First-principles data

GaF3(01-12) at its sixfold site, reaction Ga(acac)* + F* + Hacac(g) → Ga(acac)2* + HF(g) at a top Ga atom (originally bonded to 6 F), 2.01 nm² cell by HSE06-D3(BJ)//r2SCAN+rVV10 (remark: not checked against measurements; a state may be metastable) -> reaction energy of the ligand's uptake -0.24 eV